Simulation summary

| formula | space group | case | theory | remark | magnetization M [μB/atom] | expt. |
|---|---|---|---|---|---|---|
| Pt4Ni5 | - | (100) surface slab, ~8 Å thick ({110} of the parent cubic lattice), outermost Ni replaced by Co | HSEsol | doubtful: the cells may be in different spin or electronic states, so their differences needn't come from the stated change | 0.93 | - |
| GdZn2Al2 | Fmmm, No. 69 | - | HSE06 | - | 1.42 | - |
| FeCo3(11-20) | R-3m, No. 166 | film thickness 3.7 Å | HISS | - | 2.25 | - |
| HfTa2Mn3(110) | P4/mmm, No. 123 | film thickness 8.6 Å | r2SCAN+rVV10 | - | 0.56 | - |
| WTi2S6 | P-31m, No. 162 | - | r2SCAN | - | 0.19 | - |
| CoNi | P-6m2 | - | BEEF-vdW | - | 1.14 | Co0.5Ni0.5 (alloy, Fm-3m): saturation moment per atom 1.14 μB |
| Ni4Zn | I4/m, No. 87 | - | PBEsol | - | 0.25 | - |
| fcc nickel | - | - | r2SCAN | - | 0.72 | saturation moment per atom 0.62 μB (ground state) |
| Fe4Pt5 | I4/mmm | - | r2SCAN | - | 1.66 | - |
| WMnNi2(100) | I4/mmm, No. 139 | film thickness 3.5 Å | r2SCAN | - | 0.91 | - |
| CoNi3 | P-6m2 | (11-20) surface, 6.1 Å film | r2SCAN | - | 1.06 | - |
| Nb4CrN5(001) | I4/m, No. 87 | film thickness 4.3 Å | HSE06 | - | 0.30 | - |
| FePd3Cu | Cmcm, No. 63 | - | PBEsol+SOC | - | 0.79 | - |
| Co2Pd2Ni5 | - | (100) surface slab, roughly 10 angstroms thick, using the ordered phase's crystallographic axes | r2SCAN | - | 0.93 | - |
| RhCo2NiAl4(10-10) | R-3m, No. 166 | film thickness 3.5 Å | PBEsol | - | 0.02 | - |
| Co2PtNi4 | Imm2, No. 44 | - | PBEsol | - | 0.91 | - |
| alpha-TeVO4 | P21/c | (001) surface, 12.1 Å film | r2SCAN+rVV10 | - | 0.17 | - |
| RuCoNi | Pmm2, No. 25 | - | optPBE-vdW | - | 0.57 | - |
| La2CoRh3Pt6 | C2/m, No. 12 | - | HSE06 | not the ground state | 0.22 | - |
| V2Te3 | R-3, No. 148 | - | AM05 | not the ground state | 0.67 | - |
| Co2PtCu2 | Immm | (110) surface, 4.2 Å film | PBEsol | - | 0.76 | - |
| α-Cu3V2O8 | P-1 | (001) surface, 18.2 Å film | r2SCAN | - | 0.23 | - |
| CeAgCd2 | Fm-3m, No. 225 | - | MVS | - | 0.20 | - |
| Fe2Ni3Cu | P4/mmm, No. 123 | - | PBEsol | - | 1.10 | - |
| Ni5Cu4(001) | I4/mmm, No. 139 | film thickness 3.5 Å | r2SCAN | doubtful | 0.45 | - |
| NdBi2O4I | P4/mmm, No. 123 | - | SOGGA11 | - | 0.37 | - |
| NbCoNiAl | F-43m | (110) surface, 4.2 Å film | HSE06 | - | 0.25 | - |
| Y4ScSb5 | - | (100) surface slab, ~14 Å thick ({310} of the parent cubic lattice), outermost Y replaced by Dy | PBEsol | - | 0.31 | - |
| NaSmTe2 | R-3m | (11-20) surface, 4.5 Å film | r2SCAN | - | 1.25 | - |
| BaNi2P2O8 | R-3, No. 148 | - | PBEsol | - | 0.31 | - |
| MnNi3Ga2 | P-3m1 | (10-10) surface, 10.5 Å film | LDA | - | 0.64 | - |
| CaRuO3 | Pnma | (001) surface, 7.9 Å film | r2SCAN+rVV10 | - | 0.40 | - |